First-principles data

Within DFT-LDA, strontium tin iodide (Sr₂SnI₆) in R-3m is found to have a computed band gap of 1.82 eV.
Within r2SCAN meta-GGA, ilmenite-type zinc metastannate (under +0.75% shear between [11-20] and [0001]) is found to have an onset of strong absorption (10 per μm) of 3.788 eV, a reflectance at 589 nm of 12.75 %, a refractive index at 589 nm of 2.111, an extinction coefficient at 589 nm of 0.001, a refractive index at 193 nm of 2.141 and an extinction coefficient at 193 nm of 0.692.
Within r2SCAN meta-GGA, SnBa₂OS₃ in Immm is found to have an electron effective mass of 0.34 electron masses.
neptunium nickel silicide (NpNi₂Si₂) in I4/mmm (under biaxial strain of +2.25% in the (110) plane) was studied in WC (remark: doubtful: the average over energy may be far from the value at the Fermi level itself, and can even change the other way), where its density of states within about 0.4 eV of the Fermi level equals 1.603 states/eV per atom.
Within SevenNet-l3i5 (machine-learned potential), iron boride (Fe₅B₂) in C2/c is found to have a formation energy of -0.31 eV per atom.
Sc₃Pt intermetallic in Cmcm was studied in rMS-RPBEl (remark: doubtful: it includes the strain energy of another functional's geometry), where its formation energy equals -0.69 eV per atom.
Mo₃AsP₂ in R32 (ordering with R32 symmetry, 67% of pairs unlike) was studied in r2SCAN meta-GGA, where its volume equals 15.0 Å³ per atom.
HgPb₃Se₂Te₂ in Amm2 was studied in GAM (remark: doubtful: it includes the strain energy of another functional's geometry), where its formation energy equals -0.21 eV per atom.